According to ωB97M(2)//PBE0-D3(BJ), the gas-phase reaction Zr(OH)4 → Zr(OH)3 + OH (remark: not checked against measurements) has a bond dissociation enthalpy at 298 K of 517.5 kJ/mol. According to PBE0-D3(BJ)//ωB97X-D3(BJ), gaseous AsI (name: arsenic monoiodide) (remark: not checked against measurements; probably a little low, as the bonds to iodine come out too short) has a vertical electron affinity of 1.34 eV and an anion vertical detachment energy of 1.49 eV.